| Compound | Case | Theory | Isotropic part of the ¹⁷O hyperfine tensor [MHz] | ¹⁷O anisotropic hfi parameter (A∥ − a)/2 [MHz] | Electric quadrupole interaction constant eQV_zz/h of O-17 [MHz] | net spin within the atom's Voronoi cell [electrons] |
|---|---|---|---|---|---|---|
| wurtzite zinc oxide | substitutional gold on the zinc site (Au_Zn), charge +2, spin 1/2, about Cs symmetry, nucleus: O with 4 Zn at 1.94 to 1.98 Å, 3.09 Å from the atom with the most spin, mean of 2 alike | PBEsol on HSE06 geometries | -2.95 | -5.95 | -0.63 | 0.036 |